Computed values

| Compound | System | Theory | Remark | Energy relative to the polar form [meV per 5-atom cell] |
|---|---|---|---|---|
| monolayer In2SeTe2 in the α-In2Se3 structure with atomic sequence Se–In–Te–In–Te from bottom to top | reversed polarity, variable cell, referenced to the polar form with the fourfold metal below | r2SCAN+rVV10 | not checked against measurements; rough, as the gap is nearly or fully closed | 13.19 |
| single quintuple layer of In2S2Se in the α-In2Se3 type with S-In-S-In-Se atomic sheets from the bottom | the polar form is the one with its fourfold metal below, in a form with sixfold metals and the middle anion off-centre, on the polar form's lattice | DFT-r2SCAN | not checked against measurements | 53.79 |